First-principles data

CH3C(O)CHC(CH2)O adsorbed on Al-terminated NiAl(100) by rev-vdW-DF2 -> shortest bond from adsorbate C to surface Al 2.09 Å, shortest bond from adsorbate O to surface Al 1.90 Å, longest C-C bond length within the adsorbate 1.52 Å, longest C-O bond length within the adsorbate 1.52 Å